- Na4FeO4 (space group P-1), (001) surface, ending in Na over O: r²SCAN+U displacement of surface sodium atoms away from the middle of the slab -0.24 angstrom
- Ba₂B₄Se₁₃ (space group P2₁/c, No. 14), N dopant on a Se site, 4e (0.09, 0.12, 0.49), under optimal growth conditions for forming this defect: r²SCAN with HSE06 band edges formation energy at the VBM for charge state +1 2.61 eV, formation energy at the VBM for charge state 0 3.00 eV, formation energy at the VBM for charge state -1 3.95 eV
- Ba₅Ti₄MoO₁₅ (space group Cmmm, No. 65): DFT-r2SCAN cell volume per atom 12.9 Å³/atom
- MnSc₂TeO₈(0 2 1) (space group Cmmm, No. 65), terminated by half a layer of TeO₂ over O: r²SCAN+U atom-projected moment m of the Mn atoms closest to the surface 3.21 μB
- Bi₂Ge₀.₂₅Mn₀.₇₅Te₄ (space group R-3m, No. 166), disordered solid solution: r²SCAN+rVV10 E_f -0.31 eV atom⁻¹
- theta-Al2O3 (space group C2/m), Ga on Al's site next to N on O's site: DFT-HSE06 E_bind (energy cost of separating the pair) for EF at the VBM -0.63 eV, E_bind (energy cost of separating the pair) for EF at midgap 0.31 eV, E_bind (energy cost of separating the pair) for EF at the CBM 0.31 eV, E_bind (energy cost of separating the pair) for neutral pair from neutral constituents 0.26 eV
- Ge₃F₈ (space group P2₁/c, No. 14), vacant Ge site, 4e (0.37, 0.09, 0.33), under optimal growth conditions for forming this defect: r²SCAN+rVV10 with HSE06 band edges (remark: further charges may be stable) formation energy at the VBM for charge state 0 2.10 eV, formation energy at the VBM for charge state -1 4.78 eV, formation energy at the VBM for charge state -2 6.33 eV
- CuIn₃P₂Te₂ (space group P-4m2, No. 115), Te-on-P antisite defect, under the most favorable growth conditions for the defect: r²SCAN+rVV10 with HSE06 band edges midgap formation energy 0.44 eV
- double perovskite Ba₂ZnMoO₆, La dopant on a Ba site: DFT-HSE06 (remark: further charges may be stable) (+1/0) CTL above the VBM 3.24 eV, (+1/0) CTL below the CBM 0.39 eV
- AlF₃ (space group Cmcm, No. 63), native Al interstitial: DD-RSH-CAM (+3/+1) CTL above the VBM 8.16 eV, (+3/+1) CTL below the CBM 7.48 eV, (+1/0) CTL above the VBM 12.27 eV, (+1/0) CTL below the CBM 3.37 eV, (0/-1) CTL above the VBM 14.48 eV, (0/-1) CTL below the CBM 1.16 eV
- Cu₄In₃AlSe₈ (space group P1, No. 1): DFT-r2SCAN E_f -0.60 eV atom⁻¹
- InAsO₄·H₂O(0 1 0) (space group P-1, No. 2), terminated by H (out of OH) over O, H, O (out of OH) and In, from the bulk band edges: DFT-r2SCAN ionization energy 7.11 eV